At the DFT-r2SCAN level, Sc$_{15}$Ga$_{5}$Sn$_{4}$ (Cmcm) shows a magnetic moment of 0.0 μB per atom.

At the DFT-r2SCAN level, ScHfOs2 (Fm-3m) shows a magnetic moment of 0.0 μB per atom.

According to DFT-r2SCAN, Li$_{2}$Sr$_{3}$CaY$_{2}$Mg$_{10}$N$_{12}$ (C2/m) has a magnetic moment of 0.0 μB per atom.

According to DFT-r2SCAN, PdGe$_{64}$ (R$\bar{3}$m) has a magnetic moment of 0.0 μB per atom.

According to DFT-r2SCAN, CaScIr (P4/nmm) has a magnetic moment of 0.0 μB per atom.

At the DFT-r2SCAN level, Ba3In3SnB4N4 (P3m1) (remark: the magnetic order is undecided) shows a magnetic moment of 0.1 μB per atom.

At the r2SCAN+rVV10 level, NaBa$_{2}$La$_{4}$Ni$_{2}$Zn$_{16}$Si$_{2}$ (I4/mmm) shows a magnetic moment of 0.0 μB per atom.

At the DFT-r2SCAN level, Zr$_{12}$Au$_{4}$C$_{9}$Bi$_{6}$ (P1) shows a magnetic moment of 0.0 μB per atom.